DFT results

r²SCAN predicts that Na2MgZnSTe2 (Cm) has a ⟨d⟩ from the Na site to its 2 NNs of 2.854 Å. GGA-PBEsol predicts that hexagonal TiHfSi (P-62m) has a single-crystal elastic constant C33 of 208.8 GPa, a single-crystal elastic constant C44 of 116.9 GPa, a ν (Hill average) of 0.244, a polycrystalline longitudinal sound velocity of 5.759 km s⁻¹, a polycrystalline transverse sound velocity of 3.352 km s⁻¹ and a Debye temperature from elastic constants of 432.6 K.